Computed values

| Crystal | Space group | Case | Functional | Remark | Result |
|---|---|---|---|---|---|
| monoclinic hafnium oxide | #14 | defect pair of a Si substitutional on Hf and a Sn substitutional on Hf, charge +1, spin 1/2, about C1 symmetry, nucleus: Sn with 6 O at 1.99 to 2.11 Å, part of the defect, 4.86 Å from the atom with the most spin | PBEsol on HSE06 geometries | the isotropic part lacks core polarization | isotropic ¹¹⁹Sn hyperfine coupling constant A_iso 0.16 MHz; A_dip(¹¹⁹Sn) (A∥ = A_iso + 2A_dip) -0.29 MHz |
| alpha-aluminum fluoride | - | B substitutional on Al | DD-RSH-CAM | - | lower bound on the Huang–Rhys factor S for electron capture in charge state +1 44.3; classical NMP barrier (e⁻ capture, initial charge state +1) 4.99 eV |
| bare GaN(10-10) | - | C atom (bonded to 3 H and Al; one of 2 alike) of intact adsorbed AlMe2Cl, coverage 1.01 per nm² | r2SCAN+rVV10 | at best metastable, as a reacted form is lower | smallest bonded C–H distance 1.09 Å; distance from C to its farthest bonded H neighbor 1.10 Å; C-Al bond distance 1.96 Å; vertical distance above the highest heavy atom of the adsorbate-free surface 2.6 Å |
| a-In–Ga–Zn–O with cation ratio In:Ga:Zn = 1:3:6 | - | Ga atom (bonded to 4 O; 2.94 Å from the defect) at interstitial H (charge -1; as H on metal; nearest metals Zn at 1.6 Å, Zn at 1.8 Å, Zn at 2.6 Å, Ga at 2.9 Å and Ga at 3.4 Å) | r²SCAN | not checked against measurements; a learned potential made the glass; usually not the lowest form at this charge; includes a lasting rearrangement of the glass; without the cell's charged background, about 0.2 eV higher per unit of positive charge; with the core hole its sign may differ | initial-state contribution to the Ga 1s binding energy shift from the average over Ga atoms in the defect-free film -0.56 eV; initial-state Ga 1s core-level binding energy shift relative to the same atom in the defect-free structure -0.47 eV |
| Cr at the Mo site of a free-standing 2H-phase Janus MoSSe monolayer | - | - | rev-vdW-DF2 | - | thermodynamically stable charge state with the Fermi level at mid-gap 0.00 e |
| pristine α-Al₂O₃(0001) | - | band of the antisymmetric C-H stretch of CH3 bonded to N (the lower in wavenumber of 2 such; 2 modes per cell) at the reacting site after the step SiMe2(NMe2)2 → SiMe2(NMe2)* + NMe2*, 1.4 nm² cell | PBEsol | not checked against measurements; other bonds also changed, which the equation doesn't show; the product may have lower forms | infrared band strength per cell for out-of-plane polarisation 5.7 km/mol |
| beta-gallium oxide | - | defect pair of a Ca substitutional on Ga and a vacant O site, on the Ga site with 4 O neighbours at a mean 1.84 Å and the O site with 3 Ga neighbours at a mean 1.91 Å, net spin 1 μB at charge +2 and 0 μB at charge +1, in a metastable form at charge +1 | r²SCAN | one charge would lose its carrier to a band | mass-weighted structural difference ΔQ = (Σ mi ΔR_i²)^½ between charge states +2 and +1 2.28 amu^½ Å; max. atomic displacement, +2/+1 0.21 Å |
| NH₂NH adsorbed on Ru(0001) with a precoverage of 9.8 CO nm⁻² | - | 1.02 nm² cell | rev-vdW-DF2 | - | nearest-neighbour N_ads–Ru_surf distance 2.09 Å; d(N–H) in the adsorbate 1.03 Å; intra-adsorbate N–N bond length 1.45 Å |
| antipolar orthorhombic (Pbca) HfO2 with Al on 3.12% of the cation sites and V on 3.12% of the cation sites | - | stress-free, one quasi-random Hf30AlVO64 cell | LDA | not checked against measurements | energy above the polar orthorhombic phase (Pca2_1) -15.3 meV per formula unit |
| wurtzite aluminum nitride | - | defect pair of a Zn substitutional on Al and a vacant N site, charge -1, spin 1/2, about Cs symmetry, nucleus: Al with 4 N at 1.87 to 1.89 Å, 3.05 Å from the atom with the most spin | r2SCAN on HSE06 geometries | the isotropic part lacks core polarization | a_iso(²⁷Al) 17.1 MHz; axial part b of the aluminum-27 hyperfine interaction (A∥ = A_iso + 2b) 1.39 MHz |
| otherwise clean Si(001)-2×1, strained by +1.5% in its plane | - | reaction SiH2Cl* → SiH2* + Cl* (decomposition of an adsorbed fragment; the group's Cl moves to a surface Si atom that is three or more bonds from its site, and its Si atom bonds to a surface Si atom that is two bonds from its site) at the two atoms of one dimer (Si-SiH2Cl and Si-Cl), 2.44 nm² cell | rev-vdW-DF2//r2SCAN+rVV10 | not checked against measurements; a state with two lone dangling bonds may have a lower, spin-polarized form; the reference surface relaxed to a lower form | energy of reaction -0.30 eV |
| a shorted capacitor of polar (Pca21) Hf0.5Zr0.5O2 (001) between Ta-ended TaN(111) electrodes | - | 8 cation planes thick, ordered alloy, rock-salt TaN strained to fit the film, abrupt single-domain model, polarization counted from cubic fluorite, with 1 O added for each outermost cation at its top interface, polarized toward the top interface | r2SCAN+rVV10 | not checked against measurements; an electrode reconstructed; an electrode reconstructed in the reference capacitor | shift in the top-electrode electron injection barrier, referenced to the stoichiometric interface -1.15 eV |
| α-quartz germanium dioxide | - | defect pair of a Hf substitutional on Ge and a vacant O site, charge +1, spin 1/2, about C1 symmetry, nucleus: Ge with 3 O at 1.77 to 1.78 Å, with the most spin | DD-PBE0 on HSE06 geometries | this charge is never the stable one | ⁷³Ge quadrupolar coupling constant -9.87 MHz; local spin population from Voronoi analysis 0.632 electrons |
| Nb₄N₃ | #139 | Ag interstitial migration | RPBE on r2SCAN geometries | not checked against measurements | migration energy in the (001) plane 3.08 eV; upper-bound activation energy for migration in three dimensions 3.76 eV; dissolution energy of Ag at the rate-limiting saddle point (reference: bulk silver) 8.86 eV |
| bulk InAs (F-43m) in which 3.12% of the indium sites are occupied by zirconium (impurity density 5.6×10²⁰ cm⁻³) | - | periodic array of neutral dopants, at the undoped r2SCAN+rVV10 lattice, site symmetry 222, no spin-orbit coupling | LAK on r2SCAN geometries | not checked against measurements; another form is close in energy, and other methods may prefer it; dopant states pin the Fermi level, so the carrier count is an estimate | ΔEV on doping (host-core aligned) -0.095 eV; valence-band-edge spectral weight after doping 93 %; VBM weight on Zr 2.2 %; exchange splitting of the valence band maximum (minority minus majority spin) 0.006 eV; change in CBM energy due to doping, with the host atom cores as reference 0.079 eV; remaining spectral weight at the bottom of the conduction band 95 % |
| reaction Al(C2H5)3* → Al(C2H5)2* + C2H5* on Al-terminated RuAl(100) precovered with 2.5 Me-amd per nm² | - | 1.61 nm² cell, Me-amd: N,N'-dimethylacetamidinate | harmonic transition-state theory on RPBE//rev-vdW-DF2 | the layer rearranges into a higher form than its reference, and a lower one may exist; may be too fast, as any rise to the separated fragments isn't counted | common logarithm of the reaction probability per surface collision from the gas phase at 300 °C, layer blocking not included -33.4 |